Simulation summary

PBEsol run on AlGa2PAs2 [No. 44] finished: volume = 21.9 Å³ per atom
r²SCAN+rVV10 run on Co3Ir5Ru4 [No. 156] finished: largest spin moment on one atom = 1.962 μB
PET-OMAD-S (machine-learned potential) run on Cd4SnGe3As8 [I-4m2] finished: bulk modulus = 57 GPa
PBEsol run on Al4Au3IrLa2 [No. 21], Ag substitutional on Au (4-fold site), 1 of 9 replaced finished: density of states within about 0.4 eV of the Fermi level = 0.584 states/eV per atom
SG4 run on Ta10Nb [C2/m], (001) surface, 7.1 Å film finished: density of states within about 0.2 eV of the Fermi level = 1.021 states/eV per atom
PBEsol+DMFT run on KNi2TeSe [Cmcm] finished: largest lasting moment of a d shell in the paramagnet = 0.185 μB, largest instantaneous moment of a d shell = 1.021 μB, mass enhancement of the quasiparticles = 1.640
TASK run on MnRbI3 [No. 2], Te substitutional on I (4-fold site), 1 of 18 replaced finished: net spin moment of the cell = 1 μB, largest spin moment on one atom = 4.467 μB
r²SCAN+rVV10 run on Mn2BrI5 [Amm2] finished: density of states within about 0.4 eV of the Fermi level = 0.670 states/eV per atom, spin polarisation near the Fermi level = 78.40 %, largest spin moment on one atom = 4.046 μB
PBEsol run on SnSeTe [C2/m], (110) surface, 3.8 Å film finished: ionization potential = 5.76 eV
DD-RSH-CAM run on tungstenite (tungsten(IV) sulfide) [No. 194], Co substitutional on W, 1 of 8 replaced finished: largest spin moment on one atom = 2.678 μB
MS-B86bl run on NbWIrO9 [P3], neutral O interstitial, 36-atom cell finished: density of states within about 0.4 eV of the Fermi level = 0.308 states/eV per atom
r²SCAN run on WC-type NbN [P-6m2], Cd substituting for Nb, 1 in 18 finished: density of states within about 0.4 eV of the Fermi level = 0.206 states/eV per atom
PBEsol run on BiAgBa(11-20) surface [No. 187], slab thickness = 12.2 Å finished: surface energy = 0.67 J/m²
PBEsol run on Al4CuNi3 [No. 47], Au substitutional on Cu, 1 of 4 replaced finished: density of states within about 0.4 eV of the Fermi level = 0.342 states/eV per atom
PET-OMat-S (machine-learned potential) run on Mn2PbCl6(11-20) surface [No. 162], slab thickness = 9.7 Å finished: surface energy = 0.16 J/m²
PBEsol run on AlLa2Mg(110) surface [No. 225], slab thickness = 5.4 Å finished: density of states within about 0.2 eV of the Fermi level = 1.475 states/eV per atom
PET-OMat-S (machine-learned potential) run on V5S8 (pentavanadium octasulfide) [No. 12], Ru substitutional on vanadium (site 1 of 3), 1 of 10 replaced finished: substitution energy = 1.16 eV
HSE06 run on orthorhombic gadolinium(III) fluoride(010) surface, slab thickness = 10.4 Å finished: electron affinity = 1.54 eV
HSEsol run on PdBaS2(110) surface [No. 63], slab thickness = 17.0 Å finished: ionization potential = 4.25 eV
PBEsol run on CuNiYLa(110) surface [No. 38], slab thickness = 8.5 Å finished: work function = 2.56 eV
HSE06 run on VSiSb [No. 129] finished: density of states within about 0.2 eV of the Fermi level = 0.127 states/eV per atom
DD-RSH-CAM run on Ba3Mg2Cu2Sb4 [P-3m1] finished: computed widest gap near the Fermi level = 0.703 eV, computed gap between filled and empty levels = 0.703 eV
PBEsol run on Al2Zn2Sm(100) surface [No. 139], slab thickness = 6.2 Å (remark: not the ground state) finished: mean distance to the nearest neighbour = 2.620 Å, distance between the film's outermost nuclei = 4.167 Å, shortest distance between two atoms = 2.378 Å
r²SCAN+SOC run on Al11RuY [No. 2], neutral Al vacancy (next to 10 Al), 26-atom supercell finished: density of states within about 0.4 eV of the Fermi level = 0.346 states/eV per atom
PBEsol run on SrCaIr3Rh [R3m] finished: computed band gap = 0.00 eV
PBEsol run on Al3GaSc2N6 [No. 156], neutral N vacancy (site 6 of 6), 48-atom supercell, elemental reference states finished: defect formation energy = 3.91 eV
HSE06 run on Mg3Y2Si2 [No. 2] finished: computed band gap = 0.00 eV
r²SCAN run on Ni2CoMo3Si3(100) surface [No. 44], slab thickness = 5.5 Å finished: work function = 4.71 eV
PBEsol run on CrScMgS4 [No. 74], Zr substitutional on Sc, 1 of 4 replaced (remark: doubtful: the moment doesn't fit the electron count, so bands are partly filled on this k-mesh) finished: net spin moment of the cell = 12.38 μB, largest spin moment on one atom = 2.814 μB
rev-vdW-DF2 run on Ni3MgF8 [No. 166], free-standing 2D crystal, 2 ML finished: electron affinity = 6.05 eV
PBEsol run on TaScBa2O6 [No. 38], neutral native O interstitial, 30-atom supercell, elemental reference states finished: defect formation energy = 0.74 eV
PBEsol run on In2BPAs2 [No. 44] finished: density of states within about 0.2 eV of the Fermi level = 0.090 states/eV per atom, shear modulus (Hill average) = 31.68 GPa, Young's modulus (Hill average) = 83.31 GPa, Poisson's ratio (Hill average) = 0.315, Vickers hardness (empirical estimate) = 4.784 GPa, longitudinal speed of sound in a polycrystal = 4.670 km/s